The (001) facet of V$_{11}$Mo (Immm, #71) (6.3 Å thin film) was studied in SevenNet-l3i5 (machine-learned potential), where its E$_{surf}$ equals 2.57 J/m².
Within r2SCAN meta-GGA, a C-for-Se substitution in zinc-blende BeSe (on 1 of 27 sublattice sites) is found to have a lattice parameter a of 5.126 Å, a ⟨d⟩ from the doped site to its 4 NNs of 1.789 Å and an atomic volume change ΔΩ/Ω$_0$ of -2.108 %.
The (11$\bar{2}$0) facet of AcGaF$_6$ (R$\bar{3}$m, #166) (3.6 Å thin film) was studied in r2SCAN+D4, where its E$_{surf}$ equals 0.60 J/m².
Within GGA-PBEsol, an In-for-Au substitution (site 1 of 2) in La$_2$Au$_3$Ag (Fmmm, #69) (on 1 of 18 sublattice sites) (remark: doubtful) is found to have a ΔE$_{sub}$ of -0.06 eV.